tetragonal SrSc2In3 (space group P4/mmm) was studied in HSE06 (remark: doubtful: it includes the strain energy of another functional's geometry), where its E_f equals -0.46 eV atom⁻¹. orthorhombic Mo2RuNi (space group Cmmm) was studied in PBEsol, where its bulk resistivity at room temperature equals 12.3 uOhm cm.